Task: estimate the r²SCAN on r²SCAN+rVV10 geometries result for a surface N atom (bonded to 2 Si, and to Hf of the adsorbate; level with the adsorbate-free surface's top heavy atom) beside reacted Hf(NMe2)4 (split into C6H17HfN3 (on N and Si), H (on N) and C2H6N (on Si)) on clean β-Si₃N₄(101̄0) surface (coverage 0.76 per nm²) (remark: other products may be lower).
Answer: ground-state Bader charge of N -2.09 e and Bader charge of N with the core hole (hole charge included) -1.61 e

Task: estimate the r²SCAN result for a complex of Sc incorporated on the Ga sublattice and Ge incorporated on the Ga sublattice in gallium nitride GaN (charge +1).
Answer: Bader charge of one N atom 1.1 Å from the defect center -1.67 e, ⟨q_Bader⟩ over 2 N atoms at 2.5 Å from the defect centre -1.61 e, ⟨q_Bader⟩ over 2 N atoms at 2.6 Å from the defect centre -1.66 e, ⟨q_Bader⟩ over 4 Ga atoms at 2.8 Å from the defect centre 1.61 e, Bader charge of one N atom 3.3 Å from the defect center -1.61 e and ⟨q_Bader⟩ over 2 N atoms at 3.5 Å from the defect centre -1.64 e